First-principles data

Task: estimate the DFT-PBEsol result for CoFeMn (space group Cmmm) (1:1 superlattice).
Answer: volume 10.8 Å³/atom

Q: What does DFT-HSE06 give for SnGeO4 (space group Cmmm) (1:1 superlattice)?
A: The density is 6.648 g/cm³, the mean distance to the nearest neighbour is 1.919 Å, the lattice constant a is 6.423 Å, the lattice constant b is 6.540 Å, the lattice constant c is 3.037 Å and the mean distance from Sn to its 6 nearest neighbours is 2.040 Å.